Computed values

| compound | theory | remark | result |
|---|---|---|---|
| Ni(001)/ζ-Fe2N-structured Mo2C(101) | r2SCAN+rVV10 | - | equilibrium interfacial distance d0 1.57 Å |
| Ta2O5/SiGe | r2SCAN with hybrid band edges | a learned potential made the glass; this method failed its lab check | barrier height for electrons going from SiGe to Ta2O5 0.824 eV; barrier height for holes going from SiGe to Ta2O5 3.975 eV |